Computed values

- ordered Mg₀.₅Zn₀.₅O (space group R3m, no. 160): AM05 computed band gap 1.71 eV; vs experiment: Mg0.5Zn0.5O (alloy): band gap 4.5 eV (film, metastable solid solution)
- SrF2, (111) film, about 10 Å thick: r2SCAN electron affinity 0.99 eV
- anti-ThCr2Si2-type BiLa₂O₂, V_Bi⁰, supercell size: 25 atoms, reference: pure elements: PET-MAD-S 1.6 (machine-learned potential) formation energy 0.87 eV
- SnGe₂Te₃ (space group Cm, no. 8), (010) surface, 6.5-Å-thick slab: HSE06 computed band gap 0.93 eV